{"formula": "O vacancy near the interface of SiO2 on Si0.75Ge0.25(001) at the in-plane lattice constant of Si", "case": "0.9 Å into the Si0.75Ge0.25 from interface 1, total charge 0, reaction: Si-Si + H2O → Si-OH + H-Si", "xc": "r2SCAN + harmonic transition-state theory", "remark": "one path at one site in one model; the bonds that change differ from those named; the reactants have a lower arrangement; only H's modes are counted, with one too many at the saddle; no tunnelling; not checked against measurements", "H/D KIE for the forward step at 125 °C": 1.7, "H/D KIE for the forward step at 400 °C": 1.3}